dipolar dissociation (DD) channel e⁻ + CHF=CH → H⁻ + [C2HF]⁺ + e⁻ (gas phase), parent molecule: 2-fluorovinyl radical; r2SCAN-D4//ωB97X-D3(BJ) (remark: not checked against measurements); thermochemical threshold Eth(0 K) 12.48 eV
gas-phase dissociative electron attachment e⁻ + FeCpCl(CO)2 → FeCl(CO)2 + Cp⁻; PBE0-D3(BJ)//ωB97X-D3(BJ) (remark: not checked against measurements; a ground state's spin is unsure); thermochemical threshold Eth(0 K) 0.74 eV
gas-phase dissociative ionization e⁻ + BH2(tBu) → BH(tBu) + H⁺ + 2 e⁻; ωB97M-V//ωB97X-D3(BJ) (remark: not checked against measurements); thermochemical threshold Eth(0 K) 17.96 eV
gas-phase dissociative electron attachment e⁻ + NHSiMe3 → SiMe3 + NH⁻, parent molecule: trimethylsilylaminyl radical; CCSD(T)//ωB97X-D3(BJ) (remark: not checked against measurements); thermochemical threshold Eth(0 K) 3.59 eV
gas-phase dissociative electron attachment e⁻ + Ti(C5Me5)(OMe) → Ti(C5Me5)⁻ + OCH3; ωB97M-V//ωB97X-D3(BJ) (remark: not checked against measurements; a ground state's spin is unsure); thermochemical threshold Eth(0 K) 4.42 eV
gas-phase dissociative ionization e⁻ + HfBr(NMe2) → HfBr + NMe2⁺ + 2 e⁻; ωB97M-V//ωB97X-D3(BJ) (remark: not checked against measurements; the spin-orbit correction may lower a closed shell slightly too much; a ground state's spin is unsure; the ion is taken intact, though it has a lower isomer); thermochemical threshold Eth(0 K) 12.88 eV
gas-phase dissociative ionization e⁻ + Si(iPr)F2 → Si(iPr)F⁺ + F + 2 e⁻; B2GP-PLYP-D3(BJ)//ωB97X-D3(BJ) (remark: not checked against measurements); thermochemical threshold Eth(0 K) 13.42 eV
the gas-phase dissociative electron attachment e⁻ + GaMe2(NH2) → GaMe2 + NH2⁻; PBE0-D3(BJ)//ωB97X-D3(BJ) (remark: not checked against measurements); thermochemical threshold Eth(0 K) 3.31 eV